Simulation summary

Crystal	System	Functional	Remark	Polarization switching barrier [meV per formula unit]
B-doped wurtzite AlN with B on 4.17% of cation sites	(0001) film at -1% biaxial strain, one quasi-random Al46B2N48 cell, lowest unconstrained path found for polarization reversal in 48 formula units	HSE06 on r2SCAN+rVV10 geometries	not checked against measurements	88.2
Ga-doped wurtzite Al0.67Sc0.33N with Ga on 8.33% of cation sites	(0001) film at 0% biaxial strain, one quasi-random Al28Sc16Ga4N48 cell, uniform polarization reversal through the layered hexagonal structure	HSE06 on r2SCAN+rVV10 geometries	not checked against measurements	245.2